DFT results

* rock-salt MgO, Fe atom occupying a Mg lattice site, charge -1, spin 3/2, about D2h symmetry, nucleus: Mg with 6 O at 2.00 to 2.11 Å, 4.22 Å from the atom with the most spin, mean of 4 alike: HSE06 ²⁵Mg NQCC -5.26 MHz, EFG asymmetry (V$_{xx}$ − V$_{yy}$)/V$_{zz}$ 0.03, Voronoi spin population of the atom 0.003 electrons, spin-up minus spin-down s occupation in the atom's PAW sphere 0.001 electrons, l = 1 component of the spin population in the atom's PAW sphere 0.001 electrons